DFT results

r2SCAN meta-GGA predicts that Mg3Zn3S5Se (space group P1, No. 1) (+1.2% uniaxial strain along [100]) has an electron effective mass of 0.23 mₑ.
TASK predicts that NaLi2YP2 (space group P-3m1) has an electron effective mass of 0.46 mₑ.
rev-vdW-DF2 predicts that C10H24P2O4 (space group C2/m, No. 12) (at 2 GPa) (remark: doubtful) has an electron effective mass of 2.71 mₑ.
r2SCAN+rVV10 gives IrTe6Br3 (space group R-3c, No. 167) (+0.75% uniaxial strain along [0001]) an electron effective mass of 0.35 mₑ.
r2SCAN+D3(BJ) gives C4H10N4O2 (space group P2_1/c, No. 14) (+3.6% shear strain between [010] and [001]) an electron effective mass of 2.56 mₑ.
r2SCAN+D3(BJ) predicts that CH7P7O4 (space group Pc) has an electron effective mass of 2.51 mₑ.
r2SCAN+SOC gives InSbS3 (space group P3m1, No. 156) (on the lattice of InSbSe3) an electron effective mass of 0.33 mₑ.
r2SCAN meta-GGA predicts that Pb2Zn3STe4 (space group R3m, No. 160) has an electron effective mass of 0.70 mₑ.